Calculated properties

SrPdCu2 (R-3m), at the lattice parameters of SrAgCu2 by r²SCAN → bulk resistivity at room temperature 9 μΩ-cm
AlB3N4 (P-4m2), P = 12 GPa by LDA (VWN) → computed E_g 3.2 eV